ordered Mo0.75W0.25Se1.5S0.5 (Cm, no. 8)
functional: r2SCAN+D3(BJ)-ATM
remark: doubtful: it includes the strain energy of another functional's geometry
energy of mixing from Mo3WS8 and Mo3WSe8 in the Imm2 structure: 1.552 meV/atom